Calculated properties

DFT-r2SCAN run on O2 as a molecular interstitial in an amorphous oxide with cation composition In:Zn = 1:3, at a site beside a void where it rests at charge -1 as a superoxide ion, with O bonded to Zn at 2.15 Å, Zn at 2.31 Å, and O bonded to Zn at 2.06 Å, Zn at 2.21 Å (remark: a learned potential made the glass; not checked against measurements, and a related check on crystals missed; one site in one model; in a larger cell the conduction band may take its electrons) finished: (-/2-) level's depth below the conduction band minimum = 0.08 eV
transition-state theory on rev-vdW-DF2//r2SCAN+rVV10 run on bare molybdenum(110), reaction Mo(MeCp)(CO)2(NO) → O* + C8H7MoNO2* (Mo(MeCp)(CO)2(NO) = dicarbonyl(methylcyclopentadienyl)(nitrosyl)molybdenum) at a full inhibitor layer of acetic acid (bound by AcOH → C2H3O* + O* + ½ H2; 3.9 per nm²), less one molecule per cell,, 1.54 nm² slab cell, gas phase at 10 Pa (remark: not checked against measurements; an unconfirmed saddle; with estimated vibrations) finished: log10 of the site-normalised net rate (s⁻¹) at 150 °C, parallel reactions not considered = 4.2, log10 of the site-normalised net rate (s⁻¹) at 250 °C, parallel reactions not considered = 4.2, log10 of the site-normalised net rate (s⁻¹) at 350 °C, parallel reactions not considered = 4.1
ωB97X-D3(BJ) run on gaseous Cu(hfac)(vtms)⁻, doublet, anion of: (hexafluoroacetylacetonato)(vinyltrimethylsilane)copper finished: Hirshfeld charge on Cu = 0.51 e, Hirshfeld charge on the hexafluoroacetylacetonato ligand = -1.27 e, Hirshfeld charge on the vinyltrimethylsilane ligand = -0.24 e, Hirshfeld spin population on the Cu atom = 0.02, Hirshfeld spin population on the hexafluoroacetylacetonato ligand = 0.98, Hirshfeld spin population on the vinyltrimethylsilane ligand = 0.00
PBEsol ΔSCF on r2SCAN+rVV10 geometries run on bare (-111) surface of monoclinic HfO2, C atom (in C4F5; bonded to 2 F and C) of reacted hexafluorobutadiene (split into C4F5 (on Hf and O) and F (on Hf)), 0.76 nm⁻² coverage (remark: not checked against measurements; other products may be lower; less sure, as electrons probably drifted into a level that the hole pulls down) finished: C 1s CLS vs. the C site with 2 F and one C as bonded neighbors in gas-phase C4F6 = -0.50 eV
DFT-HSE06 run on alpha-quartz SiO2 (P3221), point defect Li_{i}, total magnetic moment 1 μB for q = 0 and 0 μB for q = -1 (remark: one charge is never the lowest (negative U); such energies were too low in their lab check) finished: vertical optical transition energy for electron ionization at q = -1 = 4.00 eV, classical (Franck-Condon) emission energy for radiative hole capture at charge -1 = 3.82 eV
transition-state theory on r2SCAN+rVV10 run on bare ruthenium(0001), methoxo(methyl)bis(methylcyclopentadienyl)hafnium adsorbed on a full inhibitor layer of butylphosphonic acid (bound by BuPO3H2 → PC4H10O3* + ½ H2; 5.7 per nm²), 1.57 nm² periodic slab model (remark: not checked against measurements; the reference layer relaxed to a lower form; with estimated vibrations) finished: log10(k_des/s⁻¹) for molecular desorption at 150 °C = 12.1
scalar-relativistic r2SCAN run on an isolated pair of neutral K and Te atoms, lowest electronic state found, the interaction energy over the bare nuclei's repulsion (remark: not checked against measurements) finished: interatomic screening function at 2 Å separation = 0.000521, interatomic screening function at 2.2 Å separation = 0.000124, interatomic screening function at 2.4 Å separation = -0.000130, interatomic screening function at 2.6 Å separation = -0.000288
transition-state theory on r2SCAN+rVV10 run on amorphous Al2O3 with 7.2 OH per nm², reaction O-H* + MoCl5 → O-MoCl4* + HCl at a full inhibitor layer of pivalic acid (bound by tBuCOOH + OH* → C5H9O2* + H2O; 3.6 per nm²), less one molecule per cell,, 1.11 nm² cell, gas at 10 Pa (remark: not checked against measurements; from a constrained structure, not a true saddle; one patch of a glass that a learned potential made; the slab has a lower form; the true top may be higher; with estimated vibrations) finished: log10 of the site-normalised net rate (s⁻¹) at 250 °C, parallel reactions not considered = -5.5, log10 of the site-normalised net rate (s⁻¹) at 400 °C, parallel reactions not considered = -4.8, log10 of the site-normalised net rate (s⁻¹) at 550 °C, parallel reactions not considered = -4.4
r2SCAN+rVV10 run on free-standing fluorite-type CeO2 (Fm-3m) nanosheet with (110) faces and 5 cation layers, bare surfaces (remark: this method missed its lab check) finished: cation interlayer relaxation Δd_1,2 vs. bulk (counted from the surface inward, top and bottom averaged) = -12.0 %, cation interlayer relaxation Δd_2,3 vs. bulk (counted from the surface inward, top and bottom averaged) = 4.0 %
r2SCAN+rVV10 run on tetragonal P42/nmc HfO2 with In substituting 12.5% of the cation sites and charge-compensating vacancies on 3.12% of the O sites, fully relaxed, single Hf28In4O62 SQS (remark: not checked against measurements; the tetragonal cell is distorted, and is tetragonal only on average) finished: pseudocubic short-axis length = 5.074 angstrom, second-longest pseudocubic lattice parameter = 5.081 angstrom, max(a_pc, b_pc, c_pc) = 5.127 angstrom
ωB97M-V/SMD//B3LYP-D4 run on reaction NH3 + SiCl(SiH3)3 → HCl + Si(NH2)(SiH3)3 in aqueous solution, undissociated species, c = 1 mol/L, pure H2O as implicit solvent only (remark: checked against only a few measurements) finished: Δ_rG(25 °C) = 57.0 kJ/mol, electronic reaction energy = 62.2 kJ/mol
DFT-r2SCAN run on beta-Ga2O3 (C2/m), Li on Ga's site, on the Ga site with 4 O neighbours at a mean 1.84 Å, net spin 1 μB at charge -1 and 0 μB at charge -2, in a metastable form at charge -2 (remark: this method missed its lab check) finished: (-/2-) level relative to the valence band maximum = 1.00 eV, (-/2-) level's depth below the conduction band minimum = 2.02 eV
r2SCAN with semicore states run on non-crystalline InGaZnO4 formed by cooling at 3 kelvin per picosecond, O atom (bonded to 1 In, 1 Ga and 2 Zn at 1.90 to 2.15 Å), quenched structure 8, no defects (remark: such values missed their lab check; a learned potential made the glass) finished: ¹⁷O NMR quadrupolar coupling parameter C_Q = 3.01 MHz
r2SCAN-D4//ωB97X-D3(BJ) run on gas-phase dissociation Rh(thd) → Rh + thd, thd: 2,2,6,6-tetramethyl-3,5-heptanedionato (remark: not checked against measurements; a ground state's spin is unsure; an atom's spin-orbit lowering may be too small) finished: bond dissociation energy D_0 = 3.47 eV
DFT (LDA) run on calcium and titanium co-doped GaN, rocksalt phase, at 8.33% and 8.33% of the cation sites, respectively, fully relaxed, single Ga40Ca4Ti4N48 SQS (remark: the same calculation in HSE06 missed its lab check) finished: computed band gap E_g (counting any defect levels) = 1.5 eV
PBEsol on r2SCAN geometries run on InP (F-43m), Te substituting for P at the (110) antiphase boundary, after a lateral shift from the ideal structure, charge state +1 (remark: not checked against measurements; the reference site may not be converged) finished: segregation energy at the site closest to the fault plane (negative = bound) = 0.339 eV, minimum segregation energy among sites near the fault, negative if attractive = 0.022 eV